DFT results

one-shot HSE06 on r2SCAN+rVV10 orbitals and geometries gives a substrate-free ZrO2 film with a thickness of 8 cation layers, cut parallel to the (001) plane of the polar Pca21 crystal (polarized along c, with F⁻ adsorbates on the positive surface and fluorine substituted for oxygen on the negative, each at a coverage of 1 per 27 Å²) (remark: this method missed its lab check; the k-mesh can miss a band edge) an ionisation potential from the bulk valence band maximum at the positively polarised face of 7.38 eV and a bulk-based ionization potential (IP) of the negative polar face of 8.30 eV.
one-shot HSE06 on r2SCAN+rVV10 orbitals and geometries gives a substrate-free Hf0.5Zr0.5O2 film with a thickness of 6 cation layers, cut parallel to the (100) plane of the polar Pca21 crystal (polar direction c, Hf/Zr/Hf/Zr plane sequence, each surface loses 2 O per 26 Å² cell and gains 2 F per O lost) (remark: this method missed its lab check; the k-mesh can miss a band edge) an ionisation potential from the bulk valence band maximum at the positively polarised face of 10.10 eV and a bulk-based ionization potential (IP) of the negative polar face of 10.22 eV.
one-shot HSE06 on r2SCAN+rVV10 orbitals and geometries predicts that the 10-cation-layer free-standing (001) slab of α-PbO2-structured GeO2 (Pbcn) (4.3 x 5.3 x 4.8 Å reference cell for hkl, uncovered surfaces) (remark: this method missed its lab check; the k-mesh can miss a band edge) has an E_vac − E_VBM(bulk) averaged over both surfaces of 8.96 eV.
r2SCAN+rVV10 predicts that a free-standing (100) film of 4 cation layers cut from body-centred tetragonal (P42/mnm) AlN (indexed on a 5.3 × 5.3 × 3.1 Å cell, bare) (remark: the same calculation in HSE06 missed its lab check; the k-mesh can miss a band edge) has an E_vac − E_VBM(bulk) averaged over both surfaces of 6.17 eV.
one-shot HSE06 on r2SCAN+rVV10 orbitals and geometries predicts that a free-standing (101) slab of tetragonal (P42/nmc) HfO2 with 5 cation layers (indexing cell 3.6 Å × 3.6 Å × 5.2 Å, HF uptake of 1 per 45 Å² per side) (remark: this method missed its lab check; sensitive to the arrangement of H; the k-mesh can miss a band edge) has an E_vac − E_VBM(bulk) averaged over both surfaces of 8.58 eV.
one-shot HSE06 on r2SCAN+rVV10 orbitals and geometries predicts that a substrate-free brookite-type TiO2 film ((001) orientation, 6 cation layers) ((a, b, c) = (9.2, 5.4, 5.1) Å for indexing, 2:1 F-for-O exchange on both faces, 1 O replaced per face per 50 Å² cell) (remark: this method missed its lab check; the k-mesh can miss a band edge) has an E_vac − E_VBM(bulk) averaged over both surfaces of 8.47 eV.
r2SCAN+rVV10 predicts that a free-standing SnO2(101) thin film (rutile, P42/mnm, 6 cation layers) (O → 2 F substitution, 1 per 27 Å² on each side) (remark: not checked against measurements; the k-mesh can miss a band edge) has an IP (average of both sides) of 9.10 eV, an electron affinity averaged over both surfaces of 7.20 eV and a calculated band gap E_g (counting any surface states) of 1.90 eV.
one-shot HSE06 on r2SCAN+rVV10 orbitals and geometries gives a slab model of the monoclinic Hf0.5Zr0.5O2 (-111) surface (P21/c, free-standing, 6 cation layers) (Hf and Zr in alternate planes, bare, doped with 1 La for Hf and 1 interstitial H per 44 Å² cell, dopants in the second cation layer) (remark: not checked against measurements; the k-mesh can miss a band edge) a dopant-side surface ionization potential of 7.83 eV, a far-side ionization potential (IP) of 7.26 eV, an electron affinity (EA) at the face closest to the dopants of 3.00 eV, an electron affinity E_ea of the film face away from the dopants of 2.43 eV and a calculated band gap E_g (counting any surface states) of 4.83 eV.
r2SCAN+rVV10 gives a free-standing (100) film of 6 cation layers cut from cubic (fluorite, Fm-3m) CeO2 (with 1 H2O taken up on each face per 29 Å² cell) (remark: the same calculation in HSE06 missed its lab check; sensitive to the arrangement of H; the k-mesh can miss a band edge) an E_vac − E_VBM(bulk) averaged over both surfaces of 6.70 eV.
one-shot HSE06 on r2SCAN+rVV10 orbitals and geometries gives a β-Ga2O3 film (C2/m phase, (100) orientation, free-standing, 6 cation layers) (indexed on a 12.2 × 3.0 × 5.8 Å cell, 2×1 cell, with 2 × (O replaced by 2 F) on each face per 35 Å² cell) (remark: not checked against measurements; the k-mesh can miss a band edge) an IP (average of both sides) of 10.26 eV, an electron affinity averaged over both surfaces of 5.96 eV and a calculated band gap E_g (counting any surface states) of 4.30 eV.
r2SCAN+rVV10 predicts that a free-standing (0001) film of 4 cation layers cut from hexagonal (P-3m1) La2O3 (orientation referred to a 3.9 Å × 3.9 Å × 6.1 Å cell, 2×2 periodic cell, after adsorption of 7 H2O per 53 Å² on each face) (remark: not checked against measurements; the film left that phase as it relaxed, and what it became depends on the search; the phase may yet survive in DFT; some molecules are loosely bound and turn easily; sensitive to the arrangement of H; the k-mesh can miss a band edge) has an IP (average of both sides) of 5.33 eV, an electron affinity averaged over both surfaces of 0.82 eV and a calculated band gap E_g (counting any surface states) of 4.50 eV.
r2SCAN+rVV10 predicts that a free-standing (-111) film of 6 cation layers cut from monoclinic (P21/c) HfO2 (2×1 cell, bare, doped with 1 Si for Hf per 87 Å² cell, dopants in the middle layers) (remark: not checked against measurements; the k-mesh can miss a band edge) has an E_vac − E_VBM at the surface with the higher E_vac of 6.86 eV, a lower of the two faces' vacuum levels minus the valence band edge energy of 6.62 eV, a χ (face with higher E_vac) of 2.85 eV, an electron affinity (EA) on the lower-vacuum-level side of 2.61 eV and a calculated band gap E_g (counting any surface states) of 4.01 eV.
r2SCAN+rVV10 predicts that a free-standing (101) slab of tetragonal (P42/nmc) ZrO2 with 6 cation layers (indexed on a 3.6 × 3.6 × 5.2 Å cell, bare, doped with 1 Si for Zr per 45 Å² cell, dopants in the second cation layer) (remark: not checked against measurements; the k-mesh can miss a band edge) has a dopant-side surface ionization potential of 7.27 eV, a far-side ionization potential (IP) of 7.15 eV, an electron affinity (EA) at the face closest to the dopants of 2.99 eV, an electron affinity E_ea of the film face away from the dopants of 2.87 eV and a calculated band gap E_g (counting any surface states) of 4.28 eV.